Calculated properties

| Crystal | Space group | System | Theory | Remark | Result |
|---|---|---|---|---|---|
| otherwise clean Si(001)-2×1 | - | band of the bend of GeH bonded to three Si (2 modes per cell) at the reacting site before the step Cl* + H* → HCl(g) (at the two atoms of one dimer (Si-Cl and Ge-H)), 2.4 nm² cell | PBEsol | not checked against measurements; rough, from few k-points | IR band intensity per simulation cell (sum over both field directions parallel to the surface) 400 km/mol |
| As vacancy near the interface of Al2O3 on cation-terminated In0.5Ga0.5As(001) | - | in the In0.5Ga0.5As slab, 1.9 Å away from its lower cation-terminated (001) boundary with Al2O3 (interface no. 2), bonded neighbours 2 Ga and 2 In | HSE06 | one site in one model; one charge is only metastable; the defect moves or rebonds away from this site; includes a wider rearrangement of the stack; this method missed its lab check; includes rebonding | vertical transition level relative to the valence band maximum of In0.5Ga0.5As, q = -2 → -3 1.37 eV; Franck-Condon shift in the final state of the -2 → -3 charge transition 0.54 eV; vertical transition level relative to the valence band maximum of In0.5Ga0.5As, q = -3 → -2 0.45 eV; Franck-Condon shift in the final state of the -3 → -2 charge transition 0.39 eV; offset ΔQ of the potential energy minima in the configuration coordinate diagram, -2/-3 38.5 amu^½ Å |
| elementary step Mo(CH2CCH2)* + * → Mo* + CH2CCH2* on Mo(111) | - | - | harmonic transition-state theory on rev-vdW-DF2 | this method missed its lab check on barriers; the saddle has no imaginary mode on a rigid slab | log10 of the forward rate constant in s⁻¹ at 200 °C 6.3; log10 of the forward rate constant in s⁻¹ at 300 °C 7.5; log10 of the forward rate constant in s⁻¹ at 400 °C 8.4; log10 of the reverse rate constant in s⁻¹ at 300 °C, per site at unit coverages 8.9 |
| a-SiO2 with 4.1 OH/nm² | - | reaction O-H* + O-AlMe2* → (O)2AlMe* + CH4 (later ligand exchange; following O-H* + AlMe3 → O-AlMe2* + CH4; the grafted Al is bonded to one O and one OH of the surface), 1.45 nm² surface cell | transition-state theory on RPBE//r²SCAN+rVV10 | r2SCAN+rVV10 missed its lab check on barriers; a higher saddle may lie on the way; one patch of a glass that a learned potential made | log10[k(100 °C)/s⁻¹] 4.9; log10[k(200 °C)/s⁻¹] 6.5; log10[k(300 °C)/s⁻¹] 7.5; log10[k(400 °C)/s⁻¹] 8.2 |
| bulk MgCl2 | R-3m | etch reaction MgCl2(s) + HBr(g) → MgClBr(g) + HCl(g) | ωB97M-V//r²SCAN+rVV10 | only r2SCAN+rVV10 has a lab check's verdict | energy change of the overall reaction per etched atom 2.61 eV |
| Ge-Si bond breaking by OH⁻(aq) in SiGe modeled as a GeHF2-SiH3 cluster | - | 3 additional explicit H₂O, etchant at 1 mol L⁻¹, associative reaction path | ωB97M-V/C-PCM//B3LYP-D4 | this method missed its lab check; rough, as its top isn't a saddle; ωB97M-V's barriers for Ge and SiGe are far above those from measured etch rates | free energy of activation ΔG_act (25 °C, max. rise from reactants or any prior minimum) 125.4 kJ/mol; per-bond log10 TST rate (rate in s⁻¹) for 1 M etchant at T = 25 °C -9.2 |
| bond cleavage in MoO(NH2)Cl3* yielding MoO(NH)Cl3* and H* on the Mo/N-terminated (001) facet of β-phase Mo2N | - | - | harmonic transition-state theory on RPBE//rev-vdW-DF2 | - | log10 of the forward rate constant in s⁻¹ at 200 °C -1.8; log10 of the forward rate constant in s⁻¹ at 300 °C 0.8; log10 of the forward rate constant in s⁻¹ at 400 °C 2.7; log10 of the reverse rate constant in s⁻¹ at 300 °C, per site at unit coverages 1.6 |
| amorphous In-Ga-O with In:Ga = 1:5 | - | Ga atom (neighbours O at 1.84, 1.86 and 1.90 Å; nearest metal Ga at 2.91 Å; 1.82 Å from the defect) with the most spin in its sphere at an O vacancy (charge +1; the missing O was bonded to 3 Ga; nearest metals Ga at 1.8 Å, Ga at 1.8 Å, Ga at 2.0 Å, Ga at 3.3 Å and Ga at 3.5 Å) | LAK on r²SCAN geometries | not checked against measurements; a learned potential made the glass; the isotropic part lacks core polarization; this form is never the stable one in HSE06 | Ga-69 isotropic HFCC 2263 MHz; ⁶⁹Ga hyperfine tensor eigenvalue closest to zero 2186 MHz; ⁶⁹Ga HFC tensor principal value of intermediate magnitude 2190 MHz; ⁶⁹Ga hyperfine coupling A_zz (largest-magnitude principal value) 2414 MHz |
| H/Si0.5Ge0.5(100)-(2×1) with two H per dimer (one on each atom) | - | band of the antisymmetric deformation of CH3 bonded to N (11 modes per cell) at the reacting site after the step Si-H* + Hf(NMe2)4 → Si-Hf(NMe2)3* + HNMe2, cell area 1.2 nm² | PBEsol | not checked against measurements; one random arrangement of the alloy; the product may have lower forms | IR band intensity per simulation cell (electric field along the surface normal) 24 km/mol |
| lanthanum-doped Hf0.5Zr0.5O2 in the polar Pca2_1 phase, La on 12.5% of cation sites with compensating V_O on 3.12% of O sites | - | (111) film with ε_xx = ε_yy = +2% in the film plane, one quasirandom Hf14Zr14La4O62 supercell, monodomain, index 1 for the long axis, index 3 for the polarization direction relative to fluorite | r²SCAN+rVV10 | not checked against measurements; the polar phase is strongly distorted | substrate-clamped piezoelectric constant d33,f in the out-of-plane direction 0.54 pm/V |
| manganese-doped HfO2 in the polar Pca2_1 phase, Mn on 3.12% of cation sites with compensating V_O on 1.56% of O sites | - | zero stress, single Hf31MnO63 SQS, homogeneous polarization switching via Pbcm, O ions crossing the cation planes | r2SCAN | the same calculation in r2SCAN+rVV10 missed its lab check; real films switch at far lower fields | E_c,int from the path's maximum slope, forward direction 18.2 MV/cm; intrinsic coercive field from max. dE/dP along the path, backward switching 18.2 MV/cm |
| bare NiO(100) surface | - | reaction Ni* + CH3COOH(g) → Ni(CH3COO)* + H* (on O) at a top Ni atom (originally bonded to 5 O), 1.38 nm² surface cell | ωB97M-V//r²SCAN+rVV10 | not checked against measurements | ligand-uptake reaction energy -1.35 eV |
| gas-phase ion-pair formation e⁻ + AlCl2(NEt2) → AlCl2⁻ + NEt2⁺ (rearranged) + e⁻ | - | - | ωB97M-V//ωB97X-D3(BJ) | not checked against measurements | thermodynamic threshold energy at 0 K 6.67 eV |
| amorphous In-Zn-O with In:Zn = 2:1 | - | In atom (neighbours O at 2.12, 2.14, 2.14, 2.14 and 2.18 Å; nearest metal Zn at 3.18 Å; 4.81 Å from the defect) at an O vacancy holding one H (charge 0; as H on metal; the missing O was bonded to 2 In and 1 Zn; nearest metals In at 2.0 Å, In at 2.0 Å, Zn at 3.0 Å, Zn at 3.3 Å and In at 3.7 Å) | r2SCAN | not checked against measurements; a learned potential made the glass; it may ionize in a larger cell; this method's Ga and In couplings were 30 to 70% too small in two measured radicals; the isotropic part lacks core polarization; this form is never the stable one in HSE06 | ¹¹⁵In isotropic hyperfine coupling constant 67.1 MHz; smallest-magnitude eigenvalue of the In-115 hyperfine matrix 66.4 MHz; ¹¹⁵In hyperfine coupling tensor principal component (intermediate in magnitude) 66.7 MHz; ¹¹⁵In hyperfine interaction along the principal axis of strongest coupling 68.2 MHz |
| lead-doped ZrO2 in the polar Pca2_1 phase, Pb on 9.38% of cation sites with compensating V_O on 4.69% of O sites | - | zero stress, single Zr29Pb3O61 SQS, homogeneous polarization switching via Pbcm, O ions crossing the cation planes | LDA | the same calculation in r2SCAN+rVV10 missed its lab check; real films switch at far lower fields | E_c,int from the path's maximum slope, forward direction 12.6 MV/cm; intrinsic coercive field from max. dE/dP along the path, backward switching 14.0 MV/cm |
| β-Si3N4 | P6_3/m, No. 176 | antisite silicon on the nitrogen sublattice paired with magnesium incorporated on the silicon sublattice, charge +1, Cs symmetry, local vibrational mode: the only one, mostly of atoms other than the defect's Si, in a phonon gap | PBEsol at r²SCAN's lattice | its lab check passed, but had no case like this | vibrational frequency in the harmonic approximation 784 1/cm |